DFT results

Calculations on LaRhP (P6_3/mmc, No. 194) with PBEsol yield a density of states within about 0.2 eV of the Fermi level of 0.887 states/eV per atom.
With PBEsol, we obtain for Fe substituting for Mn in Sc2TiMnSi2 (P-4m2) (1 in 4) a density of states within about 0.4 eV of the Fermi level of 0.847 states/eV per atom, a spin polarisation near the Fermi level of -4.41 %, a net spin moment of the cell of 1.841 μB and a largest spin moment on one atom of 1.353 μB.
With HSE06, we obtain for the (010) surface plane of LaCo2Ga5 (Immm, No. 71) (d_slab = 13.7 Å) a calculated band gap of 0.0 eV.
Calculations on a Ta atom occupying a Sc lattice site (Ta_{Sc}) (8-fold site) in Sc4Pt3Ag (R-3m, No. 166) (1/16 substitution) with PET-OMat-S (machine-learned potential) yield a substitution energy of 1.6 eV.
Calculations on Ga5AlN5As (P3, No. 143) with r2SCAN yield an onset of strong absorption (10 per μm) of 3.628 eV, a reflectance at 589 nm of 21.22 %, a refractive index at 589 nm of 2.704, an extinction coefficient at 589 nm of 0.098, a refractive index at 193 nm of 2.529 and an extinction coefficient at 193 nm of 1.714.
Calculations on NiAgAl2 (P4/mmm, No. 123) with OFR2 yield a density of states within about 0.4 eV of the Fermi level of 0.275 states/eV per atom.
With HSE06, we obtain for a neutral Mo vacancy (site 4 of 4) in Ta3Mo5 (I4mm) (32-atom cell) a density of states within about 0.4 eV of the Fermi level of 0.536 states/eV per atom.
Calculations on the (11-20) surface plane of O3-NaTiS2 (d_slab = 6.9 Å) with HISS yield an ionization energy of 4.3 eV.
Calculations on the (100) surface plane of PdGa3 (Cmcm, No. 63) (d_slab = 6.8 Å) with HSE06 (remark: doubtful) yield a density of states within about 0.2 eV of the Fermi level of 0.244 states/eV per atom.
Calculations on CaRh3Sn2 (P6mm, No. 183) with r2SCAN yield a lattice constant a of 5.782 Å and a lattice constant c of 4.126 Å.
With HISS, we obtain for the (110) surface plane of Ag3PTe4 (Pmn2_1, No. 31) (d_slab = 11.3 Å) a calculated band gap of 1.7 eV.
Calculations on the (110) surface of BaCa3Ge2 (Pmc21) (4.3 Å film) with rev-vdW-DF2 yield a work function of 2.5 eV.
Calculations on Hf2TaNi (P4/mmm, No. 123) with vdW-DF3-opt1 yield a density of states within about 0.2 eV of the Fermi level of 0.752 states/eV per atom and a mean Fermi velocity of 3.174 10⁵ m/s.
With r²SCAN+rVV10, we obtain for the (110) surface of IrNi3 (P4/mmm) (5.5 Å film) a magnetic moment of 0.8 μB per atom.
Calculations on In2Ga3P3S3 (Pmm2, No. 25) with r2SCAN yield an elastic Debye temperature of 309.6 K.
With PBEsol, we obtain for V3Mn2Fe (P4/mmm, No. 123) an elastic constant C13 of 158.3 GPa, an elastic constant C33 of 467.0 GPa, an elastic constant C44 of 92.68 GPa, a largest spin moment on one atom of 0.556 μB, a Poisson's ratio (Hill average) of 0.311 and a longitudinal speed of sound in a polycrystal of 7.260 km/s.